orthorhombic LaTe2 (No. 28), r2SCAN-optimized geometry with lattice parameters b < a < c
functional: r2SCAN + Boltzmann transport with a constant mean free path
remark: this method missed its lab check; without dispersion, so weakly bound layers or chains may lie too far apart; its Fermi surface is small, so slight doping could change this greatly; so anisotropic that a polycrystal's value can lie far from the mean
ordinary weak-field Hall coefficient at 295 K (negative if electron-like) (field along a): -1130 ×10⁻¹⁰ m³/C
ordinary weak-field Hall coefficient at 295 K (negative if electron-like) (field along b): -640 ×10⁻¹⁰ m³/C
ordinary weak-field Hall coefficient at 295 K (negative if electron-like) (field along c): 443 ×10⁻¹⁰ m³/C
ordinary weak-field Hall coefficient at 295 K (negative if electron-like) (averaged over directions): -443 ×10⁻¹⁰ m³/C

amorphous phase of In-Ga-Zn-O with 5:1:6 cation stoichiometry, Ga atom (bonded to 5 O at 1.86 to 2.14 Å), sample 2, generated by quenching, no defect introduced
functional: HSE06 on r2SCAN geometries
remark: such values missed their lab check; a learned potential made the glass
quadrupole coupling C_Q of ⁷¹Ga: -23.6 MHz

gaseous C2HCl3⁻, doublet, anion of: trichloroethylene
functional: ωB97X-D3(BJ)
Hirshfeld spin population on the CH group: -0.01
Hirshfeld spin population on the C atom that bears no H: 0.51

monoclinic As2Se3 (No. 12), Cl atom occupying a Se lattice site (ClSe), Wyckoff letter i, multiplicity 4, bonded to 3 As, mean bond length 2.62 Å
functional: DD-RSH-CAM
remark: this method missed its lab check
transition level above valence band (+1/-1): 0.76 eV
transition level below conduction band (+1/-1): 0.18 eV

H2O + Cl → HCl + OH reaction with all species adsorbed on Al/Co-terminated CoAl(110)
functional: RPBE//rev-vdW-DF2
activation barrier from the separately adsorbed reactants: 1.14 eV

gas-phase reaction TaF4(NHMe) → TaHF4 + HN=CH2
functional: r2SCAN-D4//PBE0-D3(BJ)
remark: not checked against measurements
reaction enthalpy at 298 K: 240.0 kJ/mol

(0001)-oriented wurtzite-phase ZnO, surface-hydroxylated to 5.6 bridging OH groups/nm², surface O atom (bonded to H and Zn, and to Ga of the adsorbate; donating an H bond to O; 0.5 Å above the adsorbate-free surface's top heavy atom) beside the adsorbed product of the step O-H* + GaEt3 → O-GaEt2* + C2H6, adsorbate coverage of 0.92 per nm²
functional: HSE06 ΔSCF on r2SCAN+rVV10 geometries
remark: its lab check passed, but had no case like this; the slab has an unscreened polarization field; the slab's own field lowers the top's lines by roughly 0.2 eV against the substrate's; the product may have lower forms
core-level O 1s binding energy (from the vacuum level of the adsorbate-free surface, calibrated to one measured line): 534.33 eV
core-level O 1s binding-energy shift (relative to the substrate's own line): 1.22 eV

the reaction HCOOH* → COOH* + H* on Mo(321)
functional: optB88-vdW//rev-vdW-DF2
remark: the same calculation in rev-vdW-DF2 missed its lab check
activation barrier from the adsorbed reactant: 0.37 eV
energy of the transition state relative to the gas-phase reactant: -1.39 eV

aqueous conversion of [Fe(C6H4O2)(OH)(H2O)3] (distorted octahedral, sextet, ligand bound by 2 phenolic O) to [Fe(C6H4O2)(OH)(H2O)2] (trigonal bipyramidal, sextet, ligand bound by 2 phenolic O), balanced by liquid water; ligand, in any protonation state: catecholate
functional: PBE0-D3(BJ)/SMD//B3LYP-D4 with no outer waters
remark: not checked against measurements
standard Gibbs energy change at 25 °C: -5.0 kJ/mol

clean ZrN(100) surface with an adsorbed Rh_4 cluster, most stable flat-lying geometry
functional: r2SCAN+rVV10
shortest Rh-Rh distance within the cluster: 2.94 Å
shortest distance to a surface N atom: 1.97 Å
net Bader charge on the cluster: -2.31 e
net Hirshfeld spin moment on the cluster: 0.6 μB
adhesion energy against the free cluster frozen in this shape (positive if bound): 14.48 eV

H_i in a-In-Ga-Zn-O (In:Ga:Zn = 1:3:6), 154-atom supercell, sample 2
functional: r2SCAN + transition-state theory
remark: a learned potential made the glass; the activation energy is too high, to judge by measurements
log10 of the defect's diffusivity in cm²/s (at 100 °C, Fermi level at the conduction band minimum, with trapping at charge -1): -17.6
log10 of the defect's diffusivity in cm²/s (at 200 °C, Fermi level at the conduction band minimum, with trapping at charge -1): -14.0
log10 of the defect's diffusivity in cm²/s (at 300 °C, Fermi level at the conduction band minimum, with trapping at charge -1): -11.7
log10 of the defect's diffusivity in cm²/s (at 400 °C, Fermi level at the conduction band minimum, with trapping at charge -1): -10.1

reaction SnCl2(g) + Si2H6(g) → Sn(SiH3)Cl(g) + SiH3Cl(g)
functional: transition-state theory with Eckart tunneling on CCSD(T)//ωB97X-D3(BJ)
remark: not checked against measurements; its basis overbinds saddles with such heavy atoms, so the barrier is probably too low
log10 of the rate constant in cm³ molecule⁻¹ s⁻¹ (100 °C, high-pressure limit): -31.9
log10 of the rate constant in cm³ molecule⁻¹ s⁻¹ (200 °C, high-pressure limit): -28.2
log10 of the rate constant in cm³ molecule⁻¹ s⁻¹ (300 °C, high-pressure limit): -25.8
log10 of the rate constant in cm³ molecule⁻¹ s⁻¹ (400 °C, high-pressure limit): -24.0

gas-phase dissociative electron attachment e⁻ + Sn(NMe2) → Sn + NMe2⁻
functional: B2GP-PLYP-D3(BJ)//ωB97X-D3(BJ)
remark: not checked against measurements; an atom's spin-orbit lowering may be too small
thermochemical threshold energy at 0 K: 2.15 eV

clean Cu(111), reaction Ru(dmbd)(CO)3 → Ru(CO)3* + dmbd* (Ru(dmbd)(CO)3 = tricarbonyl(2,3-dimethylbutadiene)ruthenium) at a full inhibitor layer of ethanol (bound by EtOH → C2H5O* + ½ H2; 4.7 per nm²), less one molecule per cell,, simulation cell cross-section 1.48 nm²
functional: rev-vdW-DF2//r2SCAN+rVV10
remark: not checked against measurements; from a constrained structure, not a true saddle; the inhibitors move aside, over an unknown barrier
transition-state energy (relative to the separated reactants): 0.18 eV
activation barrier (from the adsorbed state): 0.73 eV

unsupported 3-cation-layer ZrO2 (001) slab cleaved from the monoclinic P21/c phase, no adsorbates
functional: r2SCAN+rVV10
remark: not checked against measurements; it may have no barrier to the lower form; only metastable
effective coordination number in cation layer 1 (counted from the face with the higher vacuum level): 4.9
effective coordination number in cation layer 2 (counted from the face with the higher vacuum level): 6.3
effective coordination number in cation layer 3 (counted from the face with the higher vacuum level): 4.9

C (Fd-3m), Cu on C's site
functional: r²SCAN
remark: the spin is unsure
unpaired electrons (charge +2): 1
unpaired electrons (charge 0): 3
unpaired electrons (charge -1): 2
unpaired electrons (charge -2): 1
local moment on the Cu atom (charge +2, in its PAW sphere): 0.24 μB
local moment on the Cu atom (charge 0, in its PAW sphere): 0.82 μB

SiI3_ad → SiI2_ad + I_ad on IrSi (011) (Si-terminated, axes b < a < c)
functional: r2SCAN+rVV10//rev-vdW-DF2
remark: not checked against measurements
reaction energy (each species adsorbed separately): -0.89 eV

Os (P63/mmc), Mo on Os's site
functional: r²SCAN
Bader charge of Mo: 0.98 e
magnetic moment of Mo: 0.0 μB
relaxation volume: 1.3 Å³
shortest Mo-Os distance: 2.68 Å

monoclinic HfO2 (P21/c), Rh on Hf's site, net spin 1 μB at charge -2 and 0 μB at charge -3, in a metastable form at charge -3
functional: HSE06
remark: a lower electronic state was found; one vibration describes it poorly; such values missed their lab check
Huang Rhys factor (charge -2, from the geometry of charge -3): 92
effective phonon energy (charge -2, along the -2/-3 configuration coordinate): 20 meV
Huang Rhys factor (charge -3, from the geometry of charge -2): 60
effective phonon energy (charge -3, along the -2/-3 configuration coordinate): 27 meV

a-InGaZnO4, O atom (bonded to 1 Ga and 2 Zn; 2.72 Å from the defect) at interstitial H (charge -1; as H on metal; nearest metals Zn at 1.7 Å, Zn at 1.7 Å, In at 2.6 Å, Ga at 3.3 Å and Zn at 3.3 Å)
functional: LAK on r2SCAN geometries
remark: such values missed their lab check; a learned potential made the glass; usually not the lowest form at this charge
quadrupole coupling C_Q of ¹⁷O: 4.70 MHz

one Ga atom on suspended single-layer 1H-TaS2 containing one Ta vacancy
functional: r2SCAN+rVV10 on rev-vdW-DF2 geometries
remark: not checked against measurements; noisy, as this method makes the sheet falsely magnetic
barrier to pass through the sheet from its deepest site: 2.63 eV

acetylacetone (enol) adsorbed on α-cristobalite SiO2(101) with 4.9 single silanols per nm², coverage 0.61 per nm², intact
functional: RPA+rSE@PBEsol//r2SCAN+rVV10
remark: the same calculation in CCSD(T)-corrected RPA+rSE missed its lab check
adsorption energy (negative if bound): -0.96 eV

Ge DB backed by three Ge atoms near the Ge(001)/HfO2 interface, 0.7 Å into the Ge from interface 2, the lower (001) face of Ge against HfO2, total charge 0, reaction: Ge• + H2 → Ge-H + H
functional: r2SCAN + transition-state theory with a kT/h prefactor
remark: one path at one site in one model; the released atom ends up bonded, not free; an end point may not be fully relaxed; more than one step, with one saddle converged; not checked against measurements
log10 of the zero-point-corrected forward rate per second (at 125 °C): 3.8
log10 of the zero-point-corrected forward rate per second (at 400 °C): 7.8

gas-phase reaction Ir(Me-amd)(CO)2 → Ir(CO)2 + Me-amd, Me-amd: N,N'-dimethylacetamidinate
functional: CCSD(T)//PBE0-D3(BJ)
remark: not checked against measurements; spin-orbit coupling is treated only roughly; the program warned about an electronic state
reaction enthalpy at 298 K: 442.2 kJ/mol